DFT results

formula & space group & theory & E_form [eV per atom] \\
\hline
Zr3Co2Al5 & P4/mbm & DFT-r2SCAN & -0.6 \\
TaNiPd & Cmcm & DFT-r2SCAN & -0.4 \\
TiFeNi6 & P4/mmm & DFT-r2SCAN & -0.3 \\
Ba7Sc6Al2O19 & P63/mmc & DFT-r2SCAN & -3.4 \\
Ba3TaAs4 & Pnma & r²SCAN+rVV10 & -1.1 \\
CsRhMo2O8 & C2/m & DFT-r2SCAN & -1.9 \\
Cs2CeCu2Se4 & C2/m & r²SCAN+rVV10 & -1.3 \\
As2Te & P-3m1 & r²SCAN+rVV10 & 0.0 \\